Simulation summary

compound & symmetry & functional & distance to the next valence band [eV] \\
\hline
C2H6ClN5O4 & P-1 & r²SCAN+rVV10 & 0.14 \\
CdZnS2 & Pmc21 & r2SCAN & 0.00 \\
Ba3MoN4 & Pbca & r2SCAN & 0.00 \\
Rb4HgP2S8 & P-1 & r²SCAN+rVV10 & 0.05 \\
C17H16ClN3O2 & P-1 & r²SCAN+rVV10 & 0.03 \\
C14H16N10O8S2 & P-1 & r²SCAN+rVV10 & 0.03 \\
Mg3SnCl8 & R-3m & r²SCAN+rVV10 & 1.87 \\
RhTe6I3 & R-3c & r²SCAN+rVV10 & 0.00 \\
SrY2Se4 & Pnma & r²SCAN+rVV10 & 0.05 \\
RbDyCdBr6 & P-31c & r²SCAN+rVV10 & 0.00 \\
Cd4Te3S & Pmn21 & r²SCAN+rVV10 & 0.00 \\
C4H9FNO3P & P212121 & r²SCAN+rVV10 & 0.00 \\
C4H12F6N10Si & P-1 & r²SCAN+rVV10 & 0.17 \\
Mg2CdTeSe2 & Cmc21 & r²SCAN+rVV10 & 0.00 \\
GeAs4Se8 & F-43m & r²SCAN+rVV10 & 0.00 \\
CdAlRhO4 & P4122 & r2SCAN & 0.00 \\
Ba3YScS6 & R-3c & r²SCAN+rVV10 & 0.00 \\
NaPF6·H2O & Pnna & r2SCAN & 0.00 \\
BaBr2·H2O & Pnma & r2SCAN & 0.03 \\
Sr6CdSn(BO3)6 & R-3 & r2SCAN & 0.00 \\
BiRhSe & P213 & r2SCAN & 0.29 \\
8-MnP4 & - & r2SCAN & 0.00 \\
Li3Y3TiS8 & R-3m & r2SCAN & 0.02 \\
RbLiZnBr4 & P21/m & r²SCAN+rVV10 & 0.32 \\